r²SCAN ΔSCF predicts that an O atom (neighbours Ga at 1.86 Å (which has 4 O), Zn at 1.98 Å (4 O), In at 2.19 Å (6 O), In at 2.21 Å (5 O); 3.99 Å from the defect) at an O vacancy (charge 0; the missing O was bonded to 3 In and 1 Zn; nearest metals In at 1.7 Å, In at 1.9 Å, Zn at 2.2 Å, In at 2.7 Å and In at 3.5 Å) in non-crystalline In–Ga–Zn oxide with [In]:[Ga]:[Zn] = 5:1:3 (remark: not checked against measurements; a learned potential made the glass) has a core-electron binding energy shift ΔCEBE of O 1s from the O mean in the defect-free film of 0.57 eV.

HSE06 hybrid DFT predicts that the polar Pca2₁ phase of Hf<sub>0.5</sub>Zr<sub>0.5</sub>O<sub>2</sub> with 9.38 cat.% Mn and compensating vacancies on 4.69% of O sites (0 GPa, Zr<sub>15</sub>Hf<sub>14</sub>Mn<sub>3</sub>O<sub>61</sub> quasirandom supercell, single configuration, single domain, 1-axis on the long axis, 3-axis on the polarization vector as defined from cubic fluorite) (remark: not checked against measurements) has a stress-form piezoelectric constant (e33) of -0.79 C/m2, a stress-form piezoelectric constant (e31) of -0.26 C/m2, a stress-form piezoelectric constant (e32) of -1.09 C/m2, a stress-form piezoelectric constant (e15) of 0.12 C/m2 and a stress-form piezoelectric constant (e24) of 0.74 C/m2.

r²SCAN + harmonic transition-state theory gives boron interstitial migration in tetragonal titanium trialuminide (I4/mmm) (transport along [001], the axis of lowest mobility) (remark: not checked against measurements) a common logarithm of the diffusion constant in m² s⁻¹ at 100 °C of -32.3, a common logarithm of the diffusion constant in m² s⁻¹ at 400 °C of -20.2, a common logarithm of the diffusion constant in m² s⁻¹ at 800 °C of -14.6, an activation energy for diffusion from the Arrhenius slope at 400 °C of 2.01 eV and a log10 of the diffusion pre-exponential factor D<sub>0</sub> (m²/s) at 400 °C of -5.1.

ωB97M-V/SMD//B3LYP-D4 predicts that the cleavage of the Ge–O bond by H<sub>3</sub>PO<sub>4</sub> in water for the Ge(OH)<sub>2</sub>F-OGe(OH)<sub>3</sub> cluster model of GeO<sub>2</sub> (associative attack at 1 molar etchant, with 3 more water molecules included explicitly) (remark: this method missed its lab check) has an electronic energy ΔE of the prereaction complex referenced to the free reactants of -75.7 kJ mol⁻¹, an electronic energy of the first transition state (Ge-O bond formation) relative to the separated reactants of -70.8 kJ mol⁻¹, a first-intermediate (adduct) electronic energy relative to the free reactants of -98.7 kJ mol⁻¹, an electronic energy change from the isolated reactants to transition state 2 (hydrogen transfer) of -64.9 kJ mol⁻¹, an electronic energy ΔE of intermediate 2 (adduct) referenced to the free reactants of -79.5 kJ mol⁻¹ and an electronic energy of the germanium–oxygen bond cleavage transition state (TS3) referenced to the infinitely separated reactants of -51.0 kJ mol⁻¹.

BEEF-vdW on rescaled rev-vdW-DF2 geometries gives subsurface interstitial P under the Si-terminated CoSi2(111) surface (2.0 P atoms/nm², most stable site up to 2.58 Å deep) (remark: the same calculation in rev-vdW-DF2 missed its lab check on pure metals; the thin clean slab is slightly more stable with its upper planes slid; metastable, as a structure with a displaced host atom lies over 1 eV lower) an E<sub>abs</sub> = E(host + P) − E(host) − [E(PH<sub>3</sub>, gas) − 3/2 E(H<sub>2</sub>, gas)] of 2.49 eV and a ΔE vs. P(ads) of 3.03 eV.

r²SCAN-D4//ωB97X-D3(BJ) predicts that the gas-phase ion-pair formation e⁻ + TaCl4(NEtMe) → TaCl4⁻ + NEtMe⁺ (rearranged) + e⁻ (remark: not checked against measurements; a ground state's spin is unsure) has a 0 K thermochemical limit for the reaction of 6.82 eV.

r2SCAN meta-GGA predicts that polar orthorhombic (Pca21) ZrO2 ((111) film at 0% biaxial strain) (remark: not checked against measurements) has an a-axis length of 5.286 Å, a unit-cell parameter b of 5.072 Å and a lattice constant c of 5.097 Å.

ωB97M-V//r²SCAN+rVV10 gives the reaction [C2H3O2]* + HfCl4 → Cl* + [C2H3O2]HfCl3 at a full inhibitor layer of acetic acid (bound by AcOH + OH* → C2H3O2* + H2O; 3.4 per nm²) on a-SiO<sub>2</sub> (4.1 OH/nm²) (slab cell with a surface area of 1.45 nm²) (remark: not checked against measurements; one patch of a glass that a learned potential made; the separated products may be too high; the slab has a lower form) a ΔE, separated reactants → separated products of 0.10 eV.

r²SCAN+rVV10 predicts that wurtzite Al0.67Sc0.33N with Hf on 18.8% of the cation sites and compensating vacancies on 6.25% of the cation sites (stress-free, one quasi-random Al20Sc16Hf9N48 cell) (remark: not checked against measurements) has an a-axis length of 3.482 Å and a lattice constant c of 4.572 Å.

binary-encounter-Bethe (BEB) theory on Hartree-Fock orbitals with an ωB97M-V threshold predicts that gaseous InCl3(NMe3) (name: trichloro(trimethylamine)indium) (remark: not checked against measurements) has a Maxwellian electron-impact ionization rate coefficient at T<sub>e</sub> = 2 eV of 4e-16 m³/s, a Maxwellian electron-impact ionization rate coefficient at T<sub>e</sub> = 3 eV of 3.8e-15 m³/s, a Maxwellian electron-impact ionization rate coefficient at T<sub>e</sub> = 5 eV of 2.7e-14 m³/s and a Maxwellian electron-impact ionization rate coefficient at T<sub>e</sub> = 10 eV of 1.5e-13 m³/s.

r²SCAN+rVV10 gives H<sub>2</sub>S on an initially clean (110) surface of InP (adsorbed without dissociation, 0.68/nm²) a min. d(S–In), adsorbate S to surface In of 2.74 Å and a largest adsorption-induced change in S-H bond length of 0.030 Å.

detailed balance with unit sticking on r²SCAN+rVV10//rev-vdW-DF2 gives Mo((CH3)3CN)2(N(CH3)2)2 adsorbed on Si-terminated Mo3Si(110) (remark: the same calculation in rev-vdW-DF2 missed its lab check on binding energies) a log10(k<sub>des</sub>/s⁻¹) at 200 °C of -11.0, a log10(k<sub>des</sub>/s⁻¹) at 300 °C of -4.9 and a log10(k<sub>des</sub>/s⁻¹) at 400 °C of -0.7.

r²SCAN+rVV10 gives 2,2,6,6-tetramethyl-3,5-heptanedione (enol) adsorbed on hydroxylated α-Al2O3(0001), with 15.3 bridging OH per nm² (coverage 0.73 per nm², intact) a shortest H···O hydrogen-bond distance (surface O-H donor) of 1.91 Å, a largest adsorption-induced change in O-H bond length of -0.019 Å and a maximum change in C–C bond length upon adsorption of -0.010 Å.

binary-encounter-Bethe (BEB) theory on Hartree-Fock orbitals with an ωB97M-V threshold predicts that gaseous Ta(NtBu)(OH)2 (name: (tert-butylimido)dihydroxotantalum) (remark: not checked against measurements; Hartree-Fock's electronic state may differ from DFT's) has a maximum total electron-impact ionization cross section of 20.6 Å² and a position of the maximum in the electron ionisation cross-section of 78 eV.

RPBE//rev-vdW-DF2 gives the (110) surface of NiSi (Pnma) (outer planes as cut: Ni2/Si/Si/Ni at depths of 0.0/0.5/0.9/1.4 Å, axes: 5.2 × 3.4 × 5.6 Å) (remark: not checked against measurements) a specific surface energy (at mid-range chemical potentials) of 1.9 J m⁻².

optB88-vdW//rev-vdW-DF2 gives HfBr adsorbed on the Si-terminated HfSi(210) surface (b < c < a) (remark: the same calculation in rev-vdW-DF2 missed its lab check) a formation energy, ΔE<sub>form</sub>, using solid Hf, HBr gas and H<sub>2</sub> gas as references of -1.38 eV.

r²SCAN+rVV10 on rescaled r²SCAN geometries gives H bound to a monovacancy in cubic palladium (Fm-3m) (H coordinated by 3 Pd) (remark: run without spin, though r2SCAN would give the crystal moments) a binding energy E<sub>b</sub> between the vacancy and the H interstitial (zero-point vibrations omitted, positive if binding is favourable) of 0.26 eV and a trapping energy of interstitial hydrogen at the vacancy (positive if trapping is favourable, including r2SCAN zero-point energy) of 0.14 eV.

HSE06 hybrid DFT gives the selenium–vacancy pair (VSi–SeSi) in silicon (charge 0, spin 1, about C3v symmetry, nucleus: Se with 3 Si at 2.43 Å, part of the defect, 3.71 Å from the atom with the most spin) (remark: the ground state is unsure; the isotropic part lacks core polarization; in a test radical the isotropic part was over 25% off the all-electron value) an A<sub>iso</sub>(⁷⁷Se) of -29.0 MHz and a ⁷⁷Se anisotropic HFCC A<sub>dip</sub> (A∥ = A<sub>iso</sub> + 2A_dip) of 0.54 MHz.

HSE06 hybrid DFT predicts that a single oxygen vacancy near the interface between (100)-oriented orthorhombic Hf<sub>0.5</sub>Zr<sub>0.5</sub>O<sub>2</sub> and the amorphous SiO<sub>2</sub> beneath it (layer: amorphous SiO<sub>2</sub>, distance from interface 2: 0.7 Å, bonded atoms: 1 Hf + 1 Si) (remark: one site in one model) has a spin-only total magnetic moment of the supercell, charge state +1 of 1 μB, a shortest distance between neighboring atoms across the vacancy, Si-Hf, charge state +1 of 4.16 Å and a largest atomic Hirshfeld spin population, on Si, charge state +1 of 0.61 μB.

r²SCAN+rVV10 with PBEsol's Born charges and ε∞ predicts that SrHfO<sub>3</sub> (perovskite) (monodomain Pnma phase, (001) film biaxially strained by +2%, pseudocubic setting with a ≤ b, fixed-strain response at 0 K) (remark: not checked against measurements) has an orientationally averaged static dielectric constant of 34.2, an out-of-plane ε(0) of 25.7, a total (electronic + ionic) dielectric constant along a of 38.4, a static dielectric constant along b of 38.4 and a total (ionic + electronic) dielectric constant in the c direction of 25.7.

r²SCAN+rVV10 with PBEsol's Born charges and ε∞ predicts that an anatase TiO<sub>2</sub> supercell of 8 formula units with 2 Y substituting for Ti and 2 Cl for O (most stable of the configurations tested, unstressed P-1 structure, axes as in ideal anatase with a ≤ b, single-domain constant-strain values at 0 K) (remark: this method missed its lab check; functionals give different forms of the anatase cell) has a differential permittivity along b averaged over fields from −1 to +1 MV/cm of 50.3, a P<sub>ind</sub> along b at 1 MV/cm of 4.37 μC/cm2 and an energy storage density at 1 MV/cm along b of 2.23 J/cm³.

LAK on r²SCAN geometries gives a Ga atom (bonded to 4 O; 2.78 Å from the defect) at an O vacancy holding two H (charge 0; as two H on metals; the missing O was bonded to 1 In, 1 Ga and 2 Zn; nearest metals Zn at 1.9 Å, Ga at 1.9 Å, Zn at 2.2 Å, In at 2.8 Å and Ga at 3.4 Å) in non-crystalline In–Ga–Zn oxide with [In]:[Ga]:[Zn] = 3:1:2 (remark: such values missed their lab check; a learned potential made the glass) a ⁷¹Ga NMR quadrupolar coupling parameter C_Q of 21.0 MHz.

RPBE-D3//r²SCAN+rVV10 predicts that BuNH2 adsorbed on bare α-MoO3(010) (adsorbed without dissociation, 0.77/nm²) has an adsorbate binding energy E<sub>b</sub> (more negative = stronger binding) of -0.48 eV.

rev-vdW-DF2//r²SCAN+rVV10 predicts that the reaction Ru(EtCp)2 → C14H17Ru* + H* (by C-H scission; Ru(EtCp)2 = bis(ethylcyclopentadienyl)ruthenium) at a full inhibitor layer of ethanethiol (bound by EtSH → C2H5S* + ½ H2; 6.3 per nm²), less one molecule per cell, on bare Ru(0001) (1.57 nm² cell) (remark: not checked against measurements) has an energy of the adsorbed products relative to the separated reactants of 0.28 eV.

transition-state theory on ωB97M-V//r²SCAN+rVV10 predicts that the reaction N-Si(SiCl3)Cl2* + H → N-Si(SiCl3)Cl* + HCl (ligand's removal by a hydrogen atom; following N-H* + Si2Cl6 → N-Si(SiCl3)Cl2* + HCl; the grafted Si is bonded to one NH of the surface; SiCl3 = trichlorosilyl) on beta-Si<sub>3</sub>N<sub>4</sub> (0001) surface, 6.0 NH<sub>2</sub>/nm² + 6.0 NH/nm² (lateral cell area of 1.50 nm²) (remark: not checked against measurements) has a common logarithm of the barrier-crossing frequency per free site, in s⁻¹, from the gas at 1 Torr and 100 °C of -6.0, a common logarithm of the barrier-crossing frequency per free site, in s⁻¹, from the gas at 1 Torr and 200 °C of -3.6, a common logarithm of the barrier-crossing frequency per free site, in s⁻¹, from the gas at 1 Torr and 300 °C of -2.0 and a common logarithm of the barrier-crossing frequency per free site, in s⁻¹, from the gas at 1 Torr and 400 °C of -0.9.

rev-vdW-DF2 predicts that trimethyl(pyrrolidino)silane adsorbed on bare W(110) (adsorbed without dissociation, 0.88/nm²) has a min. d(N–W), adsorbate N to surface W of 2.52 Å.

r2SCAN meta-GGA predicts that an O atom (bonded to 2 In and 2 Ga; 3.89 Å from the defect) at an O vacancy holding one H (charge +1; as H on metal; the missing O was bonded to 2 In, 1 Ga and 1 Zn; nearest metals Ga at 1.7 Å, Zn at 2.0 Å, In at 2.6 Å, In at 2.9 Å and Ga at 3.2 Å) in amorphous InGaZnO<sub>4</sub> with a low mass density of 5.53 g cm⁻³ (remark: such values missed their lab check; a learned potential made the glass) has a ¹⁷O QCC (C_Q) of -2.55 MHz and an EFG tensor asymmetry of 0.64.

HSE06 on r²SCAN+rVV10 geometries predicts that wurtzite ZnO with Be on 25% of the cation sites ((0001) film at +1% biaxial strain, one quasi-random Zn36Be12O48 cell) (remark: this method missed its lab check) has a computed band gap E<sub>g</sub> (counting any defect levels) of 3.4 eV.

rev-vdW-DF2//r²SCAN+rVV10 predicts that HNMe2 adsorbed on bare Ge(100), with buckled dimers (p(2×2)) (adsorbed without dissociation, 0.78/nm²) (remark: the same calculation in r2SCAN+rVV10 missed its lab check) has an adsorbate binding energy E<sub>b</sub> (more negative = stronger binding) of -1.35 eV.

r²SCAN-D4/SMD//B3LYP-D4 with 12 explicit outer waters gives the aqueous half-reaction [Cu(C4H4NO2)(H2O)4]⁺ + e⁻ ⇌ [Cu(C4H4NO2)(H2O)] + 3 H2O (ligand, in any protonation state: succinimidate) (remark: the method's mean absolute error on like measurements is 0.30 V) a standard half-cell reduction potential versus SHE of 0.19 V.

rev-vdW-DF2 gives CH<sub>3</sub>C adsorbed on Si-terminated tetragonal WSi<sub>2</sub>(112) (lateral cell area: 1.24 nm²) (remark: the surface itself rearranges) a work function of the adsorbate-covered surface at 5.6 per nm² of 3.86 eV, an average Bader charge per adsorbate at a coverage of 5.6 nm⁻² of -1.72 e, a work function of the adsorbate-covered surface at 6.4 per nm² of 3.85 eV, an average Bader charge per adsorbate at a coverage of 6.4 nm⁻² of -1.71 e, a work function of the adsorbate-covered surface at 8.0 per nm² of 3.86 eV and an average Bader charge per adsorbate at a coverage of 8.0 nm⁻² of -1.70 e.

PBE0-D3(BJ)/SMD//B3LYP-D4 predicts that HF<sub>2</sub>⁻ attack on a SiH<sub>2</sub>(OH)-Ge(GeH<sub>3</sub>)<sub>3</sub> cluster representing SiGe with Si–Ge bond rupture in aqueous medium (associative attack at 1 molar etchant, with 3 more water molecules included explicitly) (remark: this method missed its lab check; ωB97M-V's barriers for Ge and SiGe are far above those from measured etch rates) has a free energy of activation ΔG<sub>act</sub> (25 °C, max. rise from reactants or any prior minimum) of 54.1 kJ mol⁻¹ and a base-10 logarithm of the per-bond Eyring rate in s⁻¹ at 25 °C and an etchant concentration of 1 mol L⁻¹ of 3.3.